Q: What does rev-vdW-DF2//r2SCAN+rVV10 give for the reaction HfCp(NMe2)3 → C11H22HfN3* + H* (by C-H scission; HfCp(NMe2)3 = (cyclopentadienyl)tris(dimethylamido)hafnium) at a full inhibitor layer of trichloro(propyl)silane (bound by Si(nPr)Cl3 → SiC3H7Cl2* + Cl*; 2.0 per nm²), less one molecule per cell, on bare Cu(111) (1.48 nm² cell) (remark: not checked against measurements; an unconfirmed saddle; the inhibitors move aside, over an unknown barrier)?
A: The transition-state energy (relative to the separated reactants) is -0.58 eV, the activation barrier (from the adsorbed state) is 0.72 eV and the shift of the transition-state energy by the inhibitor (inhibited less uninhibited surface, each at its best site) is -0.24 eV.

Task: estimate the detailed balance with unit sticking on r2SCAN+rVV10//rev-vdW-DF2 result for CH$_{3}$CHO on Al/Rh-terminated RhAl(110) (remark: the same calculation in rev-vdW-DF2 missed its lab check on binding energies).
Answer: log10 of the desorption rate constant in s⁻¹ (200 °C) 5.9, log10 of the desorption rate constant in s⁻¹ (300 °C) 8.0 and log10 of the desorption rate constant in s⁻¹ (400 °C) 9.4

Q: What does r2SCAN+rVV10 give for the reaction Zr(C2H5)4* → Zr vacancy + Zr(C2H5)4(g) at a top Zr atom (originally bonded to 6 F) on beta-ZrF$_{4}$ (100) (surface unit cell of 1.54 nm²) (remark: not checked against measurements)?
A: The desorption energy of the etch product is 1.09 eV.

Task: estimate the r2SCAN+rVV10 result for a surface Si atom (bonded to 2 Si and 4 Ti, and to C of the adsorbate; 0.1 Å above the adsorbate-free surface's top heavy atom; one of 2 alike) beside intact adsorbed hexafluorobutadiene on bare C54-TiSi2(001) (coverage 0.64 per nm²) (remark: the thin slab distorts; the surface is metastable, as it has a lower form; at best metastable, as a reacted form is lower).
Answer: shortest bond length Si-Si 2.54 Å, longest bond length Si-Si 2.58 Å, shortest bond length Si-Ti 2.61 Å, longest bond length Si-Ti 2.98 Å and bond length Si-C (to the adsorbate) 1.99 Å

Q: What does rev-vdW-DF2 give for an ordered monolayer of the thiol C11H24S (R-SH → RS* + ½ H2, R = undecyl) on bare Ru(0001) (5.29 molecules per nm², 1 per cell) (remark: this kind of calculation missed its lab check; such changes were mostly too negative)?
A: The change in work function on coating is -2.48 eV.

Q: What does DFT (PBEsol) give for an interstitial Cl atom in RhSi (rhodium monosilicide) in Pnma (remark: not checked against measurements; a host atom left its site as it relaxed; may not be converged with the cell's size; may depend on the cell's size)?
A: The formation energy relative to that of Cl's most stable site (extreme Rh-rich limit, where a native defect costs no energy) is 4.46 eV, the formation energy relative to that of Cl's most stable site (extreme Si-rich limit, where a native defect costs no energy) is 3.16 eV and the formation energy relative to that of Cl's most stable site (chemical potentials midway between their two extremes) is 2.95 eV.

Q: What does PBE0-D3(BJ)/SMD//B3LYP-D4 with 12 explicit outer waters give for [In(C$_{3}$H$_{4}$N$_{2}$)(H$_{2}$O)$_{5}$]^3+ + C$_{3}$H$_{4}$N$_{2}$ <=> [In(C$_{3}$H$_{4}$N$_{2}$)$_{2}$(H$_{2}$O)$_{4}$]^3+ + H$_{2}$O (aqueous) (ligand, in any protonation state: pyrazole) (remark: the same calculation in ωB97M-V/SMD missed its lab check; the method's mean absolute error on like measurements is 2.2 log units)?
A: The log10 of the binding constant at 25 °C is 2.1.

Q: What does rev-vdW-DF2//r2SCAN+rVV10 give for the reaction Mg (adatom) + Al (top layer) → Mg (top layer) + Al (adatom) (an adatom's exchange into the top layer) on clean (11$\bar{2}$0) surface of AlN (surface cell area 1.07 nm²) (remark: not checked against measurements)?
A: The activation barrier is 1.58 eV and the reverse barrier is 1.01 eV.

Task: estimate the ωB97M-V//ωB97X-D3(BJ) result for the gas-phase dissociative electron attachment e⁻ + Htriaz → (CH3)2CHNN⁻ (as loosely held pieces) + NHiPr (parent molecule: 1,3-diisopropyltriazene) (remark: not checked against measurements).
Answer: thermochemical threshold energy at 0 K 1.33 eV

Q: What does HSE06-D3//r2SCAN+rVV10 give for TaF$_{5}$-adsorbed α-cristobalite SiO$_{2}$ (101) surface, 4.9 single silanol groups/nm² (0.61 intact molecules per nm²) (remark: the same calculation in r2SCAN+rVV10 missed its lab check; counts from the monomer, though the vapour can be largely dimers)?
A: The adsorption energy (negative if bound) is -1.32 eV.

Task: estimate the r2SCAN+rVV10 result for the reaction SiH3CH3(g) → SiH2CH3* + H* (dissociative adsorption) at the two atoms of one dimer (bare Ge and bare Ge) on otherwise H-passivated Ge(001)-2×1 surface (surface cell area 2.56 nm²) (remark: this method missed its lab check on barriers).
Answer: activation barrier (from the adsorbed state) 0.64 eV, transition-state energy (relative to the separated reactants) 0.15 eV, reverse barrier 1.89 eV and overall barrier (largest rise from any state to a later one) 0.64 eV

Q: What does r2SCAN ΔSCF on HSE06 geometries give for an Al atom (bonded to 6 O at 1.77 to 2.09 Å; 5.2 Å into the amorphous Al2O3 from the interface) in a stack of amorphous Al2O3 on amorphous InGaZn4O7 (remark: atoms' shifts narrowly missed their lab check; one small model of the interface; the frozen core made Al's shifts 12% off in test molecules)?
A: The core-level Al 2p binding-energy shift (relative to the mean line inside the amorphous Al2O3) is -0.17 eV.

Q: What does DFT (r2SCAN) give for an interstitial N atom in alpha-aluminum(III) oxide in R$\bar{3}$c (defect charge of -1)?
A: The Bader charge of O (one atom 1.5 Å from the defect's centre) is -1.12 e, the Bader charge of Al (one atom 1.8 Å from the defect's centre) is 2.50 e, the Bader charge of Al (mean over 2 atoms 1.9 Å from the defect's centre) is 2.50 e, the Bader charge of O (one atom 2.4 Å from the defect's centre) is -1.67 e, the Bader charge of Al (one atom 2.5 Å from the defect's centre) is 2.51 e and the Bader charge of O (one atom 2.5 Å from the defect's centre) is -1.67 e.

Task: estimate the r2SCAN+rVV10 result for a 2-atom Ru cluster on θ-TaN(0001), with a full layer of NH in the places of the next N (unreacted with the surface) (remark: this method missed its lab check; rests on an intact structure that is metastable against reacting with the surface; the program warned about an electronic state; the slab's magnetism may be an artefact; an idealized termination; the flat form isn't level).
Answer: energy of the heaped or upright form less the flat-lying form -0.33 eV

Task: estimate the HSE06-D3//r2SCAN+rVV10 result for dicobalt hexacarbonyl tert-butylacetylene adsorbed on bare MgO(100) (0.71 intact molecules per nm²) (remark: not checked against measurements).
Answer: adsorption energy (negative if bound) -1.40 eV

Task: estimate the r2SCAN+rVV10//rev-vdW-DF2 result for the (111) face of Ni$_{2}$Si (dinickel silicide) in Pnma (outer planes as cut: Si/Ni2/Si/Si at depths of 0.0/0.2/0.4/0.6 Å, axes: 5.0 × 3.7 × 7.0 Å) (remark: not checked against measurements).
Answer: work function 4.8 eV
In the lab, Ni2Si (Pnma) shows a work function of 4.94 eV.